Simulation summary

We ran r2SCAN+rVV10 on Al4S5Se (P1, no. 1) and found that its hole conductivity effective mass (directional harmonic mean) is 1.488 m_e and its mixing enthalpy with respect to Cc Al2Se3 and Cc Al2S3 is 2.454 meV/atom.

When CsF4O2OsRb (Cm, no. 8) (+3% equibiaxial strain in (001)) is calculated with HSE06, the computed energy gap is 3.2 eV.

When AlB2GaSb4 (Pmm2, no. 25) (+2% equibiaxial strain in (001)) is calculated with r²SCAN, the length of lattice vector a is 4.081 Å, the lattice constant b is 8.162 Å, the c is 5.758 Å, the theoretical density is 5.241 g cm⁻³, the nearest-neighbor distance averaged over all atoms is 2.445 Å and the shortest Sb–X distance (X in the first shell) is 2.386 Å.

When S5SeSn3 (P3m1, no. 156) (+1.5% equibiaxial strain in (0001)) is calculated with r2SCAN+D3(BJ), the length of lattice vector a is 3.742 Å, the c is 17.77 Å, the theoretical density is 4.586 g cm⁻³, the nearest-neighbor distance averaged over all atoms is 2.604 Å, the shortest Se–X distance (X in the first shell) is 2.684 Å and the maximum distance from Se to its first-shell neighbors is 2.684 Å.

We ran r²SCAN on AgAu4Ba2Cd2Zn (C222, no. 21) (remark: doubtful) and found that its mixing enthalpy with respect to I-4m2 BaCdAu2Ag and I-4m2 BaCdAu2Zn is -13.36 meV/atom.

We ran MS-PBEl on C40 Si2Ta (pressure: 10 GPa) and found that its electronic DOS in a window of about ±0.2 eV centered on the Fermi energy is 0.326 states/eV per atom.

When MoO4Pt (I41md, no. 109) (fixed MnPtO4 cell) is calculated with PBEsol+DMFT, the largest lasting magnetic moment of any d shell in the paramagnetic regime is 1.346 μ_B and the max. d-shell μ_inst is 1.979 μ_B.

We ran AM05 on F6GaLa (R-3, no. 148) and found that its formation energy is -3.5 eV atom⁻¹.

When SnGeMoSiO6 (R3) is calculated with r2SCAN+rVV10, the mean atomic volume is 14 Å^3/atom.

When H (Pa-3, no. 205) (pressure: 4 GPa) is calculated with rVV10, the frequency of the lowest Γ-point optical mode (negative values denote imaginary frequencies) is 150.1 cm⁻¹.

We ran PBEsol on Cu4Si2Ti3 (P-62m, no. 189) (fixed Ti3Cu4Ge2 cell) (remark: doubtful) and found that its resistivity ρ at 300 K is 80 μΩ cm.

We ran MACE-MPA-0 (machine-learned potential) on AlCu3Ga2O6 (C2/m, no. 12) and found that its mean atomic volume is 11 Å^3/atom.

We ran HSE06 on Ga5Sc4Si3 (Cm, no. 8) and found that its mean atomic volume is 18 Å^3/atom.

When AgNdNi4 (F-43m, no. 216) is calculated with MACE-MPA-0 (machine-learned potential) (remark: without LO-TO splitting), the highest optical phonon frequency at Γ is 245 cm⁻¹.

When Mg4NiRh3 (R-3m, no. 166) is calculated with PBEsol, the computed energy gap is 0.0 eV.

We ran PET-MAD-S 1.6 (machine-learned potential) on LuN2Nb (P63/mmc, no. 194) and found that its bulk modulus B_0 is 214 GPa.

We ran PBEsol+DMFT on Rh2PdAl (P4/mmm) (on the lattice of Rh2CuAl) and found that its largest lasting magnetic moment of any d shell in the paramagnetic regime is 0.128 μ_B, its max. d-shell μ_inst is 1.186 μ_B and its quasiparticle mass renormalization is 1.205.

We ran OFR2 on CuIr2Mo (P4/mmm, no. 123) and found that its formation energy is -0.1 eV atom⁻¹.

When Br2FrK (R-3m, no. 166) is calculated with r²SCAN, the frequency of the lowest Γ-point optical mode (negative values denote imaginary frequencies) is 51.91 cm⁻¹, the mean electronic dielectric constant ε_∞ is 2.529, the polarization-averaged long-wavelength refractive index is 1.590 and the birefringence Δn (n_e − n_o) is 0.013.

We ran PBEsol on MoN3Sc (Ama2, no. 40) (+4.5% equibiaxial strain in (100)) (remark: without LO-TO splitting) and found that its highest optical phonon frequency at Γ is 884 cm⁻¹.

We ran PBE0 on Cl6Cs2Pu (P-3m1, no. 164) (+2.4% equibiaxial strain in (11-20)) and found that its net magnetization is 0.4 Bohr magnetons per atom.

When InGa4P2As3 (I-4m2) is calculated with MACE-MPA-0 (machine-learned potential) (remark: without LO-TO splitting), the highest optical phonon frequency at Γ is 343 cm⁻¹.

We ran r²SCAN on Ga2MgSc3 (P4/mmm, no. 123) and found that its frequency of the lowest Γ-point optical mode (negative values denote imaginary frequencies) is 105.5 cm⁻¹.

When BiLu2O8P (C2, no. 5) is calculated with SevenNet-0 (machine-learned potential) (remark: without LO-TO splitting), the highest optical phonon frequency at Γ is 914 cm⁻¹.